GeS2 (germanium disulphide) in I-42d, #122, beryllium substituting for germanium (Be_{Ge}), on 1 of 10 sublattice sites
functional: SOGGA
cell spin magnetic moment: 1.999 Bohr magnetons
max. atomic spin moment ms: 0.260 Bohr magnetons

YScSn in P4/nmm, #129
functional: PBEsol
remark: without LO-TO splitting
highest optical phonon frequency at Γ: 238 cm^-1

La2Pd6Al in R-3m, #166
functional: r2SCAN
cell volume per atom: 19 Å^3/atom

TaNi2Au in Fmmm, #69
functional: HSE06
Debye characteristic temperature from elastic data: 308.3 K

MnFe2CoPt2 in P4mm, #99
functional: LDA
remark: doubtful
net spin moment: 0.8 μ_B/atom

La4AuZn2Al in C2/m, #12
functional: HSE06
mean density of states in a window of roughly ±0.4 eV centred on EF: 0.704 states/eV per atom

Ba2TiS3Se in Immm, #71, (010) surface, thickness t = 9.8 Å
functional: HISS
computed direct band gap: 1.785 eV

A15 V3Ge in Pm-3n, Re substituting for V, 1 in 24
functional: LDA
remark: doubtful: it includes the strain energy of another functional's geometry
substitutional energy: -0.3 eV

HgZn5Te6 in P-4m2, #115, neutral zinc vacancy (V_{Zn}) (site 2 of 3), simulation box of 24 atoms
functional: PBEsol
remark: doubtful: the moment doesn't fit the electron count, so bands are partly filled on this k-mesh
computed largest spacing between adjacent energy levels near the Fermi level: 0.696 eV
computed highest occupied to lowest unoccupied eigenvalue gap: 0.000 eV

Ga6TeSe2S3 in P3m1, Hg substituting for Ga (site 3 of 6), 1 in 18
functional: r2SCAN+D3(BJ)
lattice parameter a: 3.746 angstrom
cell parameter along the c axis: 23.59 angstrom
average distance from the dopant site to its 4 nearest neighbors: 2.574 angstrom
volumetric strain based on volume per atom: 0.124 %

ZrPdTe4 in P-3m1, #164, neutral tellurium on the zirconium site (Te_{Zr}), simulation box of 24 atoms
functional: r2SCAN+rVV10
average outward relaxation of the first-neighbor shell around the defect: 0.074 angstrom
maximum atomic displacement in the host lattice: 0.076 angstrom

BaLa2O2 in I4/mmm, #139, (101) surface, thickness t = 12.2 Å
functional: PBEsol
workfunction: 2.3 eV

TiTa5W6 in Immm
functional: EAM (force field)
bulk elastic modulus: 234 GPa

DyAgCu4 in F-43m, #216
functional: PBEsol+U
remark: doubtful: the cells may be in different spin or electronic states, so their differences needn't come from the stated change
mean density of states in a window of roughly ±0.4 eV centred on EF: 0.992 states/eV per atom
spin polarization P close to the Fermi level: -51.97 %
max. atomic spin moment ms: 4.436 Bohr magnetons

HfPtGe in Pnma, #62, (001) surface, thickness t = 11.5 Å
functional: LDA
workfunction: 4.4 eV

L12 VCo3, nickel substituting for vanadium (Ni_{V}), on 1 of 8 sublattice sites
functional: r2SCAN+rVV10
remark: doubtful
substitutional energy: -0.6 eV

ScPd2Ni in P4/mmm, #123, neutral palladium vacancy (V_{Pd}), pure-element reservoirs, 32-atom supercell
functional: PBEsol
E_form: 2.0 eV

CsKCdPb in Ama2, #40, indium substituting for lead (In_{Pb}), on 1 of 8 sublattice sites
functional: HSE06
cell spin magnetic moment: 1 Bohr magnetons
max. atomic spin moment ms: 0.150 Bohr magnetons

BaCu2GaS4 in I-42m, #121, neutral carbon at an interstitial site (C_{i}), simulation box of 32 atoms
functional: HSE06
mean density of states in a window of roughly ±0.4 eV centred on EF: 0.243 states/eV per atom

Pd5Se in C2/m, #12, (010) surface, thickness t = 6.5 Å
functional: vdW-DF2
mean density of states in a window of roughly ±0.2 eV centred on EF: 0.888 states/eV per atom

Fe5Si3 in P63/mcm, Li substituting for Fe (8-fold site), 3.33% Li
functional: r2SCAN
mean density of states in a window of roughly ±0.4 eV centred on EF: 0.670 states/eV per atom
spin polarization P close to the Fermi level: -54.24 %
cell spin magnetic moment: 50.46 Bohr magnetons
max. atomic spin moment ms: 2.173 Bohr magnetons

Ti3O4 in I4/mmm, #139
functional: PBEsol+DMFT
largest paramagnetic-state d-shell local moment at long times: 0.120 Bohr magnetons
largest equal-time local magnetic moment of any d shell: 1.417 Bohr magnetons

Ti2PdCu2Zn2 in R-3m, (10-11) surface, 3.6 Å film
functional: PBEsol+SOC
mean density of states in a window of roughly ±0.2 eV centred on EF: 0.972 states/eV per atom
max. atomic spin moment ms: 0.470 Bohr magnetons
maximum absolute m_orb over all atomic sites: 0.008 Bohr magnetons

La3AlTl3Sn2 in Cm, #8
functional: SevenNet-0 (machine-learned potential)
GH: 10.19 GPa
Young's modulus E in the Hill approximation: 28.55 GPa
highest phonon frequency at q = 0 for the cell used in the calculation: 232.9 cm^-1
Voigt-Reuss-Hill Poisson ratio ν_VRH: 0.401
polycrystalline longitudinal elastic wave velocity vl: 2.782 km/s
transverse sound velocity vt of the polycrystalline aggregate: 1.131 km/s

NbWS4 in P1, #1, neutral hydrogen at an interstitial site (H_{i}), simulation box of 36 atoms
functional: GFN1-xTB (tight binding)
mean density of states in a window of roughly ±0.4 eV centred on EF: 0.631 states/eV per atom

Mo2SSeTe2 in Cm, #8, 2D sheet, 3-layer slab
functional: LDA
computed direct band gap: 0.962 eV

Ba2MgCu2 in P4/mbm, #127
functional: r2SCAN
mean density of states in a window of roughly ±0.4 eV centred on EF: 0.673 states/eV per atom

Na2LiRh3S6 in R-3
functional: PET-OMat-S (machine-learned potential)
heat of formation: -0.8 eV per atom

MgSc4PdCu2 in R-3m, #166, (11-20) surface, thickness t = 7.0 Å
functional: LDA
remark: doubtful: it includes the strain energy of another functional's geometry
γ_surf: 1.5 J/m2

MgLa2N2 in I4/mmm, #139, (101) surface, thickness t = 10.8 Å
functional: HSE06
workfunction: 2.4 eV

Cd5SSe2Te2 in Cm, #8, (010) surface, thickness t = 6.6 Å
functional: PBEsol+D3
remark: doubtful: it includes the strain energy of another functional's geometry
γ_surf: 0.5 J/m2

UPS in P4/nmm, #129, (100) surface, thickness t = 7.4 Å
functional: LDA+SOC
remark: doubtful
workfunction: 4.2 eV